Computed values

## GaAl3PAs2Sb (Cm)
HSE06+D3(BJ)-ATM results
remark: doubtful: it includes the strain energy of another functional's geometry
energy of mixing from Ga4PAs2Sb and Al4PAs2Sb in the P-42m structure: 1.605 meV/atom